DFT results

Task: estimate the r2SCAN, of the electrons alone, at long wavelengths result for Ca$_{2}$YAgSe$_{4}$ (calcium yttrium silver selenide) (Cmmm).
Answer: linear birefringence 0.037 and refractive index 2.515

Q: What does r2SCAN give for the Sc-Tc-Ru compound Sc$_{2}$Tc$_{3}$Ru (R-3m)?
A: The E$_{f}$ is -0.32 eV per atom.